Calculated properties

Within rev-vdW-DF2, CCHCC(C)O adsorbed on the Ir(211) surface (remark: this method missed its lab check) is found to have a formation energy E_f with respect to gaseous CH4, H2O and H2 of 6.17 eV.
Within a collision-limit estimate on ωB97M-V//PBE0-D3(BJ), the gas-phase reaction [Zr(SMe)4]2 → 2 Zr(SMe)4 (remark: not checked against measurements) is found to have a log10 of the upper limit to the high-pressure-limit rate constant (s⁻¹) at 200 °C of 1.2, a log10 of the upper limit to the high-pressure-limit rate constant (s⁻¹) at 300 °C of 4.7 and a log10 of the upper limit to the high-pressure-limit rate constant (s⁻¹) at 400 °C of 7.1.
Ge-substituted GaN (P63mc, N-site dopant fraction 2.08%, dopant density 9.2×10²⁰ cm⁻³) (without spin-orbit coupling, periodic arrangement of neutral dopant atoms, undoped bulk r2SCAN cell dimensions) was studied in LAK on r2SCAN geometries (remark: not checked against measurements; the valence band edge is ill-defined), where its calculated mean energy of the second-lowest minority-spin impurity band in the gap (above the valence band edge) equals 1.17 eV, its calculated bottom of the second-lowest minority-spin impurity band in the gap (above the valence band edge) equals 1.09 eV, its calculated top of the second-lowest minority-spin impurity band in the gap (above the valence band edge) equals 1.24 eV, its filling of the second-lowest minority-spin impurity band in the gap equals 50 %, its share on Ge of the second-lowest minority-spin impurity band in the gap equals 31 % and its projected weight on the germanium dopant's neighbours of the second-lowest minority-spin impurity band in the band gap equals 26 %.
a layer of adsorbed CO on Si-terminated hexagonal MoSi2(10-11) (1.07 nm² of surface per periodic cell) was studied in rev-vdW-DF2 (remark: not checked against measurements; the surface itself rearranges; at best metastable in rev-vdW-DF2), where its mean energy of adsorption per adsorbed species at 13.1 nm⁻² (more negative = stronger binding, zero = unbound) equals -0.56 eV.
Within ωB97M-V//ωB97X-D3(BJ), the insertion Al(CH3)2Cl(g) + SiH2(g) → Al(SiH2CH3)(CH3)Cl(g) is found to have an enthalpy of reaction at 298 K of -208.3 kJ mol⁻¹, a ΔG_rxn (100 °C, 1 bar) of -152.9 kJ mol⁻¹, a ΔG_rxn (200 °C, 1 bar) of -137.7 kJ mol⁻¹, a ΔG_rxn (300 °C, 1 bar) of -122.5 kJ mol⁻¹ and a ΔG_rxn (400 °C, 1 bar) of -107.4 kJ mol⁻¹.
P substituting for B in c-AsB was studied in HSE06, where its r_min(P–As), charge state q = +2 equals 2.28 angstrom, its displacement of P from the lattice site in charge state +2 equals 0.04 angstrom, its r_min(P–As), charge state q = +1 equals 2.28 angstrom, its displacement of P from the lattice site in charge state +1 equals 0.07 angstrom, its r_min(P–As), charge state q = 0 equals 2.29 angstrom and its displacement of P from the lattice site in charge state 0 equals 0.16 angstrom.
Within rev-vdW-DF2//r2SCAN+rVV10, the reaction [C6H6N]* + Hf(OtBu)4 → OtBu* + [C6H6N]Hf(OtBu)3 (Hf(OtBu)4 = tetrakis(tert-butoxo)hafnium) at a full inhibitor layer of aniline (bound by aniline → C6H6N* + ½ H2; 5.4 per nm²) on clean Cu(111) (cell footprint 1.48 nm²) (remark: not checked against measurements; a surface atom is drawn up, over an unknown barrier) is found to have a ΔE, separated reactants → adsorbed products of 0.96 eV and a ΔEr for non-interacting reactants going to non-interacting products of 2.08 eV.
Within r2SCAN+rVV10, iPrOH adsorbed on Ge(100)-(2×1), with one Cl on each dimer atom (molecularly adsorbed at 0.78 per nm²) is found to have a minimum nonbonded H(ads)···Cl(surf) distance of 2.62 angstrom and a largest change in C–O bond distance upon adsorption of 0.018 angstrom.